First-principles data

Compound	Case	Functional	Remark	Vertical (Franck–Condon) transition level from charge state -2 to -1, above E$_{V}$ of Ge [eV]	Ionic relaxation energy in charge state -1 after a vertical transition from charge state -2 [eV]	Offset ΔQ of the potential energy minima in the configuration coordinate diagram, -1/-2 [amu^½ Å]
an O vacancy near the interface of GeO2 on Ge(001)	0.1 Å into the amorphous GeO2 from interface 2, at a site bonded to 2 Ge	DFT-HSE06	one site in one model; a metastable level; this method missed its lab check	0.10	0.54	3.9